DFT results

r2SCAN meta-GGA predicts that AlCuDy (space group No. 189) has an unscreened plasma frequency ωp from the r²SCAN functional of 3.84 eV, a ρ(300 K) for 8 nm × 8 nm wire from r2SCAN of 36.6 uOhm cm, a phonon contribution to the resistivity at 77 K (Ziman formula, r2SCAN meta-GGA) of 6.26 uOhm cm, a Drude momentum relaxation time at T = 300 K calculated with r²SCAN of 9.3 fs, a temperature coefficient of resistivity (TCR) due to electron-phonon scattering at 300 K, calculated with r2SCAN of 0.358 % per K and a ratio of the largest to the smallest principal resistivity calculated with r2SCAN of 1.37.

r2SCAN meta-GGA gives Al4Ga2S9 (space group No. 9) an average volume per atom of 21.9 Å³/atom.

r2SCAN meta-GGA gives Co3Mn (space group No. 166) an enthalpy of formation of -0.07 eV per atom.

DFT (PBEsol) predicts that WGeSi (space group No. 129) has a mass per unit volume of 10.61 g/cm³, an energy above the convex hull of competing phases of -10 meV/atom and a total density of states (TDOS) at EF of 0.12 per eV per atom.

r2SCAN+rVV10 with independent particles and HSE06's gap, at long wavelengths predicts that chalcopyrite ZnSiAs2 (space group I-42d) has a static birefringence Δn (IPA) of 0.020 and an independent-particle refractive index in the long-wavelength limit of 3.22. As measured, ZnSiAs2 (I-42d) has a refractive index of 3.19 (chalcopyrite, at 10600 nm).

G0W0 with spin-orbit coupling gives Be2TeSe (space group No. 115) a calculated bandgap of 3.01 eV.

r2SCAN+rVV10 predicts that the (210) surface of Sn3S4 (space group Pm-3m) (remark: perhaps lowered by a distortion) has a γ_surf of 0.23 J/m2.

r2SCAN+rVV10 predicts that Al2Zn4Te5 (space group No. 141) has an incompressibility of 50 GPa.

r2SCAN meta-GGA predicts that SnBa3O (space group No. 194) has a rigidity modulus of 26 GPa and a Young's modulus E of 62 GPa.

r2SCAN+U predicts that FeSbO4 (ferric antimonate) (space group No. 109) (temperature: 300) (remark: without scattering by spins) has a largest principal value of the r2SCAN+U BTE lattice thermal conductivity tensor at 300 K of 24.13 W/m·K, a κl,avg (300 K, isotopically pure, BTE, r²SCAN+U) of 22.44 W/m·K, a lattice thermal conductivity along the a axis at 300 K from the Boltzmann transport equation with r2SCAN+U of 21.42 W/m·K, a r2SCAN+U phonon thermal conductivity in the b direction at 300 K from the Boltzmann transport equation of 21.42 W/m·K and a c-axis lattice thermal conductivity at 300 K from the Boltzmann transport equation with r2SCAN+U of 24.13 W/m·K.

r2SCAN meta-GGA predicts that the (1 3 1) facet of PdCa2Na7 (space group No. 63) has a γ_surf of 0.34 J/m2.

isotropic Eliashberg theory in r2SCAN predicts that ScZrTc3Ru (space group P63mc) (spin-orbit: if heavy) has a Tc from the isotropic Eliashberg equations using r2SCAN with any SOC correction applied of 3.1 K.

r2SCAN+rVV10 predicts that PtPdIr (space group No. 129) has an average volume per atom of 14.6 Å³/atom.

r2SCAN with the coupling to phonons predicts that LaRhSi (space group P213) (spin-orbit: if heavy) has a γ (r2SCAN, with SOC correction if any) of 2.73 mJ/(mol K²).

r2SCAN+rVV10, for the best-conducting or the mean polarisation predicts that Li4CuZnGe2 (space group P-4m2) has a lowest plasmon energy ħω_p (highest-conductivity or averaged polarization) of 1.75 eV.

HSE06+D3 gives SnGa2CdP4 (space group No. 82) a calculated lowest direct bandgap of 1.66 eV, a calculated SOC-corrected band gap of 1.63 eV, a mass per unit volume of 4.69 g/cm³ and an energy above the convex hull of competing phases of 19 meV/atom.

r2SCAN+rVV10 gives TlBiTe2 (space group Fd-3m) a rigidity modulus of 22 GPa and a Young's modulus E of 54 GPa.

r2SCAN meta-GGA gives the (01-12) surface of Cs3Mo2N5 (space group R-3c) (remark: may be polar) a γ_surf of 0.69 J/m2.

r2SCAN+rVV10 predicts that GaBe2LiSe4 (space group No. 121) has an incompressibility of 62 GPa.

r2SCAN meta-GGA gives Al3TaTiHf2 (space group No. 183) an average volume per atom of 17.6 Å³/atom.

the Bethe-Salpeter equation for an X-ray absorption spectrum (on r2SCAN's bands) predicts that GaLiCsF5 (space group No. 15) has a Li K-edge XANES first-peak cross section (BSE) of 8.20 Mb.

Boltzmann equation in PET-MAD, on a structure that the potential relaxed and DFT didn't predicts that Pd5Tl2Se6 (space group No. 136) (temperature: 300) (remark: without scattering by electrons; metallic, and in good metals electrons carry most of the heat; the lattice part leaves out scattering by electrons, so may be too high) has an average lattice thermal conductivity at 300 K from the Boltzmann transport equation with a machine-learned potential of 1.06 W/m·K, a κph at 300 K along the most thermally conductive direction, from the BTE using a machine learning potential (MLP) of 1.06 W/m·K, a Boltzmann-transport lattice thermal conductivity κl along the poorest-conducting direction at 300 K from a machine-learned force field of 1.05 W/m·K, a κL anisotropy (max/min) at 300 K from the phonon BTE with an ML potential of 1.01, a mean lattice contribution to the thermal conductivity at 300 K with all elements monoisotopic (Boltzmann equation, machine-learnt potential) of 1.07 W/m·K and a phonon thermal conductivity along a at 300 K from the BTE with MLIP force constants of 1.06 W/m·K.

DFT (PBEsol) gives LiK2AsO4 (space group No. 14) a mass per unit volume of 2.93 g/cm³.

HSE06+D3 gives AgAlGe2P4 (space group I-42m) a magnetization M of 0.00 Bohr magnetons per atom.